Simulation summary

RuAu in P-6m2 / LDA / frequency of the lowest Γ-point optical mode (negative values denote imaginary frequencies) 105.8 cm-1
BAl2P3 in Imm2 / GGA-PBEsol / frequency of the lowest Γ-point optical mode (negative values denote imaginary frequencies) 130.3 cm-1 / directionally averaged lattice thermal conductivity κ_L at 300 K 60.60 W/mK / average lattice thermal conductivity of the isotopically pure crystal at 300 K 60.93 W/mK